{"compound": "moissanite-6H (silicon carbide)", "system": "-0.8% biaxial strain parallel to (0001)", "method": "PBE", "unit-cell parameter a [angstrom]": 3.075, "c [angstrom]": 15.23, "density [g/cm3]": 3.202, "mean distance to the closest neighbouring atom [angstrom]": 1.887, "shortest C–X distance (X in the first shell) [angstrom]": 1.886, "longest C–neighbour distance in the first coordination sphere [angstrom]": 1.905, "measured": "unstrained SiC (6H, P63mc): density 3.211 g/cm³ (theoretical full density); unstrained SiC (α, P63mc): a = 3.08, c = 15.1 Å (298 K)"}
{"compound": "LiAlSn₂O₆", "space_group": "R3", "system": "-1.2% biaxial strain parallel to (0001)", "method": "PBE", "computed direct band gap [eV]": 2.881}